Computed values

formula  space group  theory  remark  net magnetic moment μ [Bohr magnetons per atom]
CuFe4Au3O8  R-3m  r²SCAN+U  the magnetic order is undecided  0.62
tetragonal Au4 Cd3 Zn1  P4/mmm, No. 123  DFT (r2SCAN)  -  0.00
monoclinic As17 Cd8 Mg2 Sb3  C2, No. 5  r²SCAN+rVV10  -  0.00
triclinic F7 O1 P1  P1, No. 1  r²SCANh  -  0.00